Simulation summary

We ran PBEsol ΔSCF on r²SCAN+rVV10 geometries on a Xe atom (in FXe; bonded to F, and to O of the surface) of reacted XeF2 (split into FXe (on O) and F (on Si)) on dried amorphous SiO2 substrate with exposed, strained silicon sites and 1.4 × 10¹⁴ free OH groups per cm² (at a coverage of 0.69/nm²) (remark: not checked against measurements; one small patch, and a learned potential made the glass; the surface is metastable, as it has a lower form; other products may be lower; less sure, as electrons probably drifted into a level that the hole pulls down) and found that its core-level Xe 3d5/2 binding-energy shift (relative to Xe bonded to 2 F in gaseous XeF2) is -1.30 eV.